SnGeBi₂Te₅ (R3m), uniaxially strained by +1.6% along [11̄00]; rVV10; lowest optical phonon at the zone centre (negative if imaginary): 21.78 cm⁻¹
LiSeO₃F (C2/m); r2SCAN+D3(BJ) (remark: without LO-TO splitting); highest zone-center phonon frequency: 1012 cm-1
Sr2AgZn (Fm-3m); MACE-MPA-0 (machine-learned potential) (remark: without LO-TO splitting); highest zone-center phonon frequency: 106 cm-1
W₂Si₃C₅ (P3m1); MACE-MPA-0 (machine-learned potential); lowest optical phonon at the zone centre (negative if imaginary): 59.40 cm⁻¹